First-principles data

formula & space group & case & theory & remark & result \\
\hline
spinel CdAl2O4 & Fd-3m & -1.6% uniaxial strain along [001] & PBEsol & - & V/N 10.5 Å3/atom \\
HfWO5 & Pmm2 & - & r²SCAN & doubtful & directional harmonic mean hole mass ⟨1/mh*⟩⁻¹ 1.169 m_e \\
NbW3S8 & - & 2D slab & PBE & - & WF 5.74 eV \\
WMoS4 & - & 2D slab, +0.75% biaxial strain in its plane & TPSS & - & calculated bandgap 1.55 eV \\
Y2TaNbO8 & P2 & - & GLLB-SC & - & directional harmonic mean hole mass ⟨1/mh*⟩⁻¹ 2.014 m_e \\
Lu2CoNi2B6 & Cmmm & - & PBE & - & cell length a 7.643 angstrom; unit-cell parameter b 8.528 angstrom; c lattice constant 3.415 angstrom \\
Al2AsSb & R3m & -0.75% biaxial strain in the (0001) plane & PBEsol0 & - & calculated bandgap 1.86 eV \\
BaSrHf2O6 & I-42m & - & r²SCAN & doubtful: it includes the strain energy of another functional's geometry & heat of formation -3.72 eV atom⁻¹ \\
SnSSe & - & 2D slab, +1.2% biaxial strain in its plane & HSE06 & - & calculated bandgap 1.79 eV \\
HfNbO4 & P-4m2 & +1% biaxial strain in the (001) plane & PBE & - & lattice strain perpendicular to the (001) planes -0.464 % \\
PtNiGeSi & P2_1 & -1.5% uniaxial strain along [100] & SCAN & - & electronic DOS in a window of about ±0.2 eV centered on the Fermi energy 0.423 states/eV per atom \\
PdCo5 & P-6m2 & - & SevenNet-l3i5 (machine-learned potential) & - & shear modulus (VRH average) 69.95 GPa; E_VRH 188.8 GPa; elastic modulus C11 306.1 GPa; elastic modulus C12 181.2 GPa; elastic modulus C13 136.2 GPa; elastic modulus C33 362.3 GPa \\